When La6Ge3I5 (space group C2/m, monoclinic) is calculated with r2SCAN+rVV10, the unscreened intraband plasma energy is 1.76 eV, the minimum principal-axis bare plasma energy ħω_p,min is 0.69 eV, the lowest plasmon frequency is 0.61 eV, the threshold photon energy ħω_ib for interband absorption is 0.66 eV, the photon-energy span of the clear window above the plasmon is 0.04 eV and the solar-weighted absorptance of an optically thick sample is 72 %.
We ran r²SCAN on YNi4Si (space group Cmmm) and found that its D(EF) is 0.59 per eV per atom.